Computed values

When the gas-phase reaction ZnCl(O2CH) → ZnHCl + CO2 is calculated with transition-state theory on ωB97M(2)//PBE0-D3(BJ) (remark: not checked against measurements), the log10 of the first-order rate coefficient at the high-pressure limit, in s⁻¹, at 200 °C is -3.5, the log10 of the first-order rate coefficient at the high-pressure limit, in s⁻¹, at 300 °C is -0.5 and the log10 of the first-order rate coefficient at the high-pressure limit, in s⁻¹, at 400 °C is 1.6. We ran ωB97M-V//ωB97X-D3(BJ) on the gas-phase reaction SiCl3(CH2CH2CH3) + Si(OH)(OSiH3)3 → Si(OSiH3)3(OSiCl2(CH2CH2CH3)) + HCl (second reactant: a molecular model of a lone silanol; surface modeled: silica) (remark: not checked against measurements; part of the path wasn't followed, so the barrier may be higher) and found that its 298 K activation enthalpy for the singlet channel measured from the separated-reactant asymptote is 46.3 kJ/mol. We ran r²SCAN on Ge (Fd-3m) with Bi on 1.85% of the Ge sites (8.1×10²⁰ cm⁻³) (periodic array of neutral dopants, at the undoped r2SCAN lattice, no spin-orbit coupling, conduction band edge taken at L) (remark: not checked against measurements) and found that its position of the Γ conduction-band minimum relative to E_c before doping is -0.062 eV, its change with doping in the energy of the zone-centre valley relative to the conduction band edge is -0.024 eV, its E_Δ − E_CBM (undoped, valley at k = 0.81 k_X) is 0.346 eV and its energy shift upon doping of the conduction valley at 0.81 of the Γ–X distance, measured from the band edge is -0.025 eV. We ran r²SCAN on PBEsol geometries on RuAl with an amorphous structure (prepared by the melt-quenching technique) (remark: one sample is partly crystalline; a learned potential made the glass) and found that its DOS at E_F is 0.62 states/(eV atom) and its energy above the Pm-3m crystal is 0.360 eV/atom. We ran PBEsol on r²SCAN geometries on Sn substituting for Al at the (110) antiphase boundary in aluminum arsenide (AlAs) (space group F-43m) (after a lateral shift from the ideal structure, charge state +1) (remark: not checked against measurements) and found that its segregation energy at the site closest to the fault plane (negative = bound) is -0.671 eV. When an isolated neutral Al–Y atom pair (lowest state found, E(AB) − E(A) − E(B)) is calculated with scalar-relativistic r²SCAN (remark: not checked against measurements), the interaction energy ΔE_int at 0.2 Å is 9529.9 eV, the interaction energy ΔE_int at 0.25 Å is 5894.3 eV, the interaction energy ΔE_int at 0.3 Å is 3838.2 eV, the interaction energy ΔE_int at 0.35 Å is 2630.0 eV, the interaction energy ΔE_int at 0.4 Å is 1885.9 eV and the interaction energy ΔE_int at 0.45 Å is 1396.3 eV. When the HF + Ge(OH)3(NH2) reaction yielding NH3 + GeF(OH)3 in water (undissociated solutes at 1 mol L⁻¹ in pure water, no explicit solvent molecules) is calculated with ωB97M-V/C-PCM//B3LYP-D4 (remark: checked against only a few measurements), the Δ_rG(25 °C) is -45.4 kJ/mol. When CH3C(CH3)C(CH3)CH3 adsorbed on Ru(10-15) is calculated with rev-vdW-DF2, the shortest C-Ru distance (adsorbate C, surface Ru) is 2.21 Å and the longest C-C bond length in the adsorbate is 1.52 Å.